crystal, symmetry, case, method, remark, result
"the aqueous oxidation of the Ge-Si bond of GeH-Si at a corner of a ten-atom cage cut from silicon and capped with H, as on a (111) face, with Si elsewhere (a cluster model of SiGe) by peracetic acid", -, "3 further explicit waters, etchant at 1 mol/L, multistep oxidation", r2SCAN-D4/SMD//B3LYP-D4, this method missed its lab check; ωB97M-V's barriers for Ge and SiGe are far above those from measured etch rates, "Gibbs energy barrier at 25 °C (largest rise from the reactants or any minimum reached first) 83.1 kJ/mol; log10 of the Eyring rate per bond in s⁻¹ (25 °C, 1 mol/L of etchant) -1.8"
Si–O bond cleavage by aqueous HF2⁻ in the low-k organosilicate cluster model Si(CH3)3-OSiH3, -, "3 further explicit waters, etchant at 1 mol/L, associative path", LC-ωPBE-D3(BJ)/SMD//B3LYP-D4, this method missed its lab check, "Gibbs energy barrier at 25 °C (largest rise from the reactants or any minimum reached first) 91.2 kJ/mol; log10 of the Eyring rate per bond in s⁻¹ (25 °C, 1 mol/L of etchant) -3.2"
"bare Si(100), with buckled dimers (p(2×2))", -, "C atom (in C3H8N; bonded to 3 H and C) of the adsorbed product of the step Hf(NEtMe)4 → Hf(NEtMe)3* + NEtMe*, coverage 0.85 per nm²", r2SCAN on r2SCAN+rVV10 geometries, the product may have lower forms, "Bader charge of C (ground state) 0.00 e; Bader charge of C (with the core hole, counting its charge) -1.13 e; adsorbate's gain of Bader electrons with the core hole (which overstates the charge transfer) 0.17"
"substrate-free ZrO2 film 8 cation layers thick, cut parallel to the (011) plane of the monoclinic P21/c crystal", -, with 3 H2O taken up on each face per 38 Å² cell, r2SCAN+rVV10, not checked against measurements, "mean bond length in cation layer 1 (counted from the surface, mean of both faces) 2.141 Å; mean bond length in cation layer 2 (counted from the surface, mean of both faces) 2.129 Å; mean bond length in cation layer 3 (counted from the surface, mean of both faces) 2.138 Å; mean bond length in cation layer 4 (counted from the surface, mean of both faces) 2.136 Å"
a Ga dangling bond (backed by three N) near the interface of SiO2 on the polar faces of Al0.25Ga0.75N, -, "0.6 Å into the Al0.25Ga0.75N from interface 1, the metal face, (0001), of Al0.25Ga0.75N against SiO2", HSE06, one site in one model; this method failed its lab check on Si and SiC, vertical level above valence band of Al0.25Ga0.75N (charge 0 to +1) 1.80 eV; relaxation energy after the vertical transition (charge 0 to +1) 1.28 eV; mass-weighted displacement ΔQ between the charge states (+1/0) 4.4 amu^½ Å
dissociative electron attachment to gas-phase BCl2I yielding BCl2⁻ + I, -, -, r2SCAN-D4//ωB97X-D3(BJ), not checked against measurements, thermochemical threshold energy at 0 K 2.20 eV
methylated silica glass (SiCOH) with three Si atoms for every two methyl groups (simulation cell Si27C18O45H54), -, "reaction Si-CH3 + HF → Si-F + CH4 of one molecule with one Si-CH3 bond, at one 1.83 Å bond picked as typical, with the attacked Si bonded to 3 O and 1 C, and the leaving C to 3 H and 1 Si at angles of 110°, 110° and 113° to the bond", PBE0-D3(BJ) on r2SCAN+rVV10 geometries, the glass is a bond-switching model, "calculated gap of the cell at Γ (before the molecule comes) 7.91 eV; calculated gap of the cell at Γ (with the molecule beside it, before it reacts) 8.00 eV; calculated gap of the cell at Γ (at the transition state) 7.92 eV; calculated gap of the cell at Γ (in the product) 7.91 eV"
"tetragonal (P42/nmc) Hf0.5Zr0.5O2 co-doped with Gd on 12.5% and Ge on 6.25% of the cation sites, with compensating vacancies on 3.12% of the O sites", -, "stress-free, one quasi-random Hf13Zr13Gd4Ge2O62 cell", r2SCAN, not checked against measurements, shortest edge of the pseudocubic cell 5.114 Å; middle edge of the pseudocubic cell 5.137 Å; longest edge of the pseudocubic cell 5.188 Å
"magnesium-doped ZrO2, monoclinic P21/c polymorph, 3.12% cation-site substitution, 1.56% of O sites vacant as compensation", -, "clamped to the polar phase's (001) plane at -1% biaxial strain, in its own lowest orientation, one quasi-random Zr31MgO63 cell", PBEsol, not checked against measurements, shortest edge of the pseudocubic cell 4.998 Å; middle edge of the pseudocubic cell 5.195 Å; longest edge of the pseudocubic cell 5.332 Å
breakdown of CCHCHCCHC already adsorbed on ruthenium (10-11) into CHCCHCHC* and adsorbed C, -, -, RPBE//rev-vdW-DF2, not checked against measurements, reaction energy (each species adsorbed separately) -0.02 eV
bond cleavage in adsorbed SiH4 yielding SiH3* + H* on the Mo/Si termination of tetragonal MoSi2(110), -, -, harmonic transition-state theory on RPBE//rev-vdW-DF2, -, "log10 of the forward rate constant in s⁻¹ (200 °C) 12.7; log10 of the forward rate constant in s⁻¹ (300 °C) 12.8; log10 of the forward rate constant in s⁻¹ (400 °C) 12.8; log10 of the backward rate constant in s⁻¹ (300 °C, per site at unit coverages) 12.6; log10 of the reaction probability per collision from the gas (300 °C) 0.0"
"monoclinic Hf0.5Zr0.5O2 (P21/c) alloyed with Y and Nb at 12.5% and 12.5% of the metal sites, respectively", -, "stress-free, one quasi-random Hf12Zr12Y4Nb4O64 cell", r2SCAN+rVV10, -, effective coordination number of Nb 6.4; mean bond length of Nb 2.041 Å; effective coordination number of O 3.3; mean bond length of O 2.131 Å
(0001)-oriented wurtzite ZnO between short-circuited niobium-terminated NbN(111) electrodes, -, "8 cation planes thick, rock-salt NbN strained to fit the film, single domain, at the interface that the polarization points away from", r2SCAN+rVV10, not checked against measurements; an interface reacted, areal density of contacts from the film's O to the electrode's Nb 11.1 per nm²; shortest length of contacts from the film's O to the electrode's Nb 2.10 Å; mean length of contacts from the film's O to the electrode's Nb 2.10 Å; areal density of contacts from the film's Zn to the electrode's Nb 33.3 per nm²; shortest length of contacts from the film's Zn to the electrode's Nb 3.33 Å; mean length of contacts from the film's Zn to the electrode's Nb 3.33 Å
layered hexagonal (held flat) Al0.67Sc0.33N with P on 8.33% of the anion sites, -, "stress-free, one quasi-random Al32Sc16P4N44 cell", HSE06 on r2SCAN+rVV10 geometries, this method missed its lab check, calculated band gap (counting any defect levels) 1.84 eV
amorphous Al2O3 with 7.2 OH per 100 Å² of surface, -, "reaction O-H* + MoCp2H2 → O-MoH2(C5H5)* + CpH (MoCp2H2 = bis(cyclopentadienyl)dihydridomolybdenum) at a full inhibitor layer of acetylacetone (enol) (bound by Hacac + OH* → C5H7O2* + H2O; 3.6 per nm²), 1.11 nm² cell, gas at 10 Pa", transition-state theory on HSE06-D3(BJ)//r2SCAN+rVV10, "not checked against measurements; from a constrained structure, not a true saddle; one patch of a glass that a learned potential made; the slab has a lower form; with estimated vibrations", Arrhenius activation energy of the reaction from the adsorbed state (250 °C) 5.00 eV; log10 of the rate constant of the reaction from the adsorbed state in s⁻¹ (250 °C) -35.9; log10 of the reaction probability per collision (250 °C) -47.6
beta-Ga2O3, "C2/m, no. 12", "C interstitial defect (C_i), in its lowest form at each charge", DD-r2SCAN, not checked against measurements, "lowest principal value of the elastic dipole (positive if it expands the crystal) (charge +4, Fermi level at the valence band top) 7.8 eV; middle principal value of the elastic dipole (positive if it expands the crystal) (charge +4, Fermi level at the valence band top) 19.4 eV; highest principal value of the elastic dipole (positive if it expands the crystal) (charge +4, Fermi level at the valence band top) 28.1 eV"
interstitial molecular O2 in amorphous In-Ga-Zn-O with In:Ga:Zn of 2:1:1, -, "at a site beside a void where it rests at charge 0 as a triplet O2 molecule, with O bonded to no metal, and O bonded to Zn at 2.38 Å, In at 2.63 Å", HSE06, "a learned potential made the glass; not checked against measurements, and a related check on crystals missed; one site in one model", transition level below conduction band (0/-2) 0.70 eV; transition level below conduction band (0/-1) 0.58 eV; transition level below conduction band (-1/-2) 0.82 eV
amorphous InGaZnO4 (cooled at 3 K/ps), -, "Zn atom (bonded to 3 O; to 4 O without the defect; 3.22 Å from the defect) at interstitial H (charge -1; as a hydroxyl; nearest metals Ga at 2.4 Å, Ga at 2.5 Å, Zn at 2.5 Å, Ga at 2.8 Å and In at 2.8 Å)", HSE06 on r2SCAN geometries, "such values missed their lab check; a learned potential made the glass; the structure isn't a minimum in HSE06; metals trap two of the electrons, and in HSE06 such forms are almost never as stable as charge +1; includes a lasting rearrangement of the glass", quadrupole coupling C_Q of ⁶⁷Zn 18.0 MHz
amorphous In-Ga-Zn-O (In:Ga:Zn = 2:2:1), -, "Ga atom (bonded to 4 O at 1.84 to 1.89 Å) (the lower in coupling of 2 such), defect-free, quenched sample 4", r2SCAN, "such values missed their lab check; a learned potential made the glass; the sign means little, as η is near 1", quadrupole coupling C_Q of ⁷¹Ga -17.1 MHz; field-gradient asymmetry η 0.98
gaseous Mo(CO)2, -, name: dicarbonylmolybdenum, B2GP-PLYP-D3(BJ)//ωB97X-D3(BJ), this method's mean absolute error is over its lab check's limit; a ground state's spin is unsure, adiabatic ionization energy 7.12 eV
amorphous In-Zn oxide (In:Zn = 1:3), -, "In atom (bonded to 5 O at 2.07 to 2.16 Å), defect-free, quenched sample 2", HSE06 on r2SCAN geometries, "such values missed their lab check, which had only other elements; a learned potential made the glass", quadrupole coupling C_Q of ¹¹⁵In 106 MHz
gaseous MoClBr3, -, name: tribromochloromolybdenum, ωB97M-V//ωB97X-D3(BJ), -, ground-state spin multiplicity 3
TiN(001)/m-HfO2(010)/TiN(001) stack with 7.5 extra O atoms per nm², -, O atom (bonded to 1 Ti at 1.78 Å and 1 Hf at 1.96 Å with an angle of 127°; 1.6 Å into the monoclinic HfO2(010) from the electrode's outer plane) in a stack, PBEsol ΔSCF on r2SCAN geometries, atoms' shifts narrowly missed their lab check; one small model of the interface; the shift's zero is unsure by a few tenths of an eV, core-level O 1s binding-energy shift (relative to the mean line 3 to 5.5 Å from the metal in the monoclinic HfO2(010)) -1.15 eV; initial-state part of the O 1s shift (relative to the mean line 3 to 5.5 Å from the metal in the monoclinic HfO2(010)) -0.42 eV; final-state (screening) part of the O 1s shift (relative to the mean line 3 to 5.5 Å from the metal in the monoclinic HfO2(010)) -0.73 eV
gas-phase reaction SnMe3 → SnMe2 + Me, -, -, a collision-limit estimate on ωB97M-V//PBE0-D3(BJ), not checked against measurements, log10 of an upper bound on the high-pressure rate constant in s⁻¹ (200 °C) -0.8; log10 of an upper bound on the high-pressure rate constant in s⁻¹ (300 °C) 2.4; log10 of an upper bound on the high-pressure rate constant in s⁻¹ (400 °C) 4.7